Simulation summary

formula	symmetry	case	functional	remark	IP [eV]	experimental value
CaSe3Sn2	C2/m	(010)-oriented surface, 12.7 Å film	r2SCAN+rVV10	-	5.04	-
Al2AsSb	Pmc21	(010)-oriented surface, 21.7 Å film	optB88-vdW	-	4.80	-
O2Si	P21/c	(001)-oriented surface, 4.1 Å film	optB86b-vdW	-	8.44	O2Si (amorphous): ionisation energy = 9.4 eV
MoN2Zn	P63/mmc	(11-20)-oriented surface, 7.2 Å film	r2SCAN+rVV10	-	4.06	-
CsNa2S4Ta	I-42m	(100)-oriented surface, 3.6 Å film	TM	-	5.54	-
In2STe	-	nanosheet	rev-vdW-DF2	doubtful	5.81	-
Mo3S2Se3Te	Cm	nanosheet, 1 layer	SG4	doubtful	4.96	-
Ba2Cu2O3	-	(100)-oriented film, about 13 Å thick (on the ordered crystal's own axes)	HSE	-	4.47	-
AlAsGaN	P2221	(110)-oriented surface, 3.6 Å film	DFT-LDA	-	5.60	-
Mn2NiO8	P-3	nanosheet, 3 layers	rVV10	-	7.80	-
Te3Ti2	C2/m	(001)-oriented surface, 17.3 Å film	HSE	-	4.69	-
ZrTeS4	P2/m	sheet, 1 layer	optB86b-vdW	-	6.14	-